Simulation summary

triclinic Sn7Nb12O44 (space group P-1, no. 2), (010) face; r2SCAN; ionization potential: 8.11 eV
hexagonal NaHf2N3 (space group P6_3/mmc, no. 194), (0001) face; r2SCAN; ionization potential: 1.34 eV